Computed values

Formula  Symmetry  Method  Result
C12H7Cl3  P-1  HSE06 hybrid DFT  computed least direct gap 4.19 eV; computed band gap with spin-orbit coupling 3.92 eV
LiIO2F2  #63  HSE06 hybrid DFT  computed least direct gap 5.97 eV; computed band gap with spin-orbit coupling 5.70 eV; computed least direct gap with spin-orbit coupling 5.89 eV
EuIBr  Pnma  HSE06 hybrid DFT  computed least direct gap 3.10 eV; computed band gap with spin-orbit coupling 2.83 eV
BaHf(AsO4)2  #147  HSE06 hybrid DFT  computed least direct gap 6.16 eV; computed band gap with spin-orbit coupling 6.12 eV; computed least direct gap with spin-orbit coupling 6.12 eV
bismuth aluminum selenide BiAlSe  #11  HSE06 hybrid DFT  computed least direct gap 1.13 eV; computed band gap with spin-orbit coupling 0.42 eV; computed least direct gap with spin-orbit coupling 0.54 eV
Rb-Na-Bi compound RbNa2Bi  #59  r2SCAN+rVV10  computed least direct gap 0.27 eV; computed band gap with spin-orbit coupling 0.00 eV
C10H12O3  #4  HSE06 hybrid DFT  computed least direct gap 5.33 eV; computed band gap with spin-orbit coupling 5.12 eV
Ni(NH3)6(I3)2  #15  r2SCAN+U+rVV10  computed least direct gap 1.76 eV; computed band gap with spin-orbit coupling 1.62 eV
potassium lead thorium telluride K2PbThTe4  #10  r2SCAN+rVV10  computed least direct gap 1.75 eV; computed band gap with spin-orbit coupling 1.41 eV
Sr3BrCl5  #12  HSE06 hybrid DFT  computed least direct gap 6.28 eV; computed band gap with spin-orbit coupling 6.25 eV
Cu3O2(AsO4)  #36  HSE06 hybrid DFT  computed least direct gap 2.73 eV
barium magnesium zinc bromide BaMgZn2Br8  #147  HSE06 hybrid DFT  computed least direct gap 4.88 eV; computed band gap with spin-orbit coupling 4.70 eV; computed least direct gap with spin-orbit coupling 4.70 eV